β-Ga2O3 (C2/m) with V on 4.17% of the Ga sites (1.6×10²¹ cm⁻³), periodic array of neutral dopants, site beside 6 O, at the undoped r2SCAN lattice, site symmetry m, no spin-orbit coupling by LAK on r2SCAN geometries (remark: not checked against measurements) → average energy of the next-to-lowest minority-spin V d band within the conduction band, from the valence band edge 6.15 eV, bottom of the second-lowest minority-channel V d state in the conduction band, referenced to the valence band top 5.53 eV, top of the second-lowest minority-spin d level of V in the conduction band relative to EV 7.49 eV, filling fraction of the second-lowest V d level in the conduction band for the minority spin 0.0 %, vanadium fraction of the second-lowest minority-spin V d-derived level in the conduction band 59 %